When La on Hf's site next to La on Hf's site in HfO2 (Pca21) (charge -1, spin 1/2, about C1 symmetry, nucleus: Hf with 7 O at 1.99 to 2.23 Å, 2.2 Å from the atom with the most spin) is calculated with HSE (remark: this charge is never the stable one; the defect's images may have set the spin's place; the electron may be partly the host's own; the isotropic part lacks core polarization), the hafnium-177 hyperfine interaction tensor eigenvalue closest to zero is -22.7 MHz, the ¹⁷⁷Hf HFC principal value A_ii (second largest in magnitude) is -23.9 MHz and the largest-magnitude principal value of the ¹⁷⁷Hf hyperfine tensor is -25.7 MHz.
When a Ta–La defect pair (Ta_Hf–La_Zr) in ordered Hf0.5Zr0.5O2 (Pc, #7) (polar orthorhombic phase, Hf and Zr in alternate (001) planes, charge -1, spin 1/2, about C1 symmetry, nucleus: Hf with 7 O at 2.05 to 2.26 Å, 3.83 Å from the atom with the most spin) is calculated with HSE (remark: hardly checked against measurements for such a metal; the isotropic part lacks core polarization), the hafnium-177 hyperfine interaction tensor eigenvalue closest to zero is 3.15 MHz, the ¹⁷⁷Hf HFC principal value A_ii (second largest in magnitude) is 3.31 MHz and the largest-magnitude principal value of the ¹⁷⁷Hf hyperfine tensor is 4.45 MHz.
We ran HSE on a Fe atom occupying a Hf lattice site in zircon-type HfSiO4 (charge +1, spin 7/2, about C1 symmetry, nucleus: Hf with 8 O at 2.06 to 2.30 Å, 3.84 Å from the atom with the most spin) (remark: hardly checked against measurements for such a metal; the isotropic part lacks core polarization) and found that its hafnium-177 hyperfine interaction tensor eigenvalue closest to zero is -2.27 MHz, its ¹⁷⁷Hf HFC principal value A_ii (second largest in magnitude) is -2.49 MHz and its largest-magnitude principal value of the ¹⁷⁷Hf hyperfine tensor is -2.75 MHz.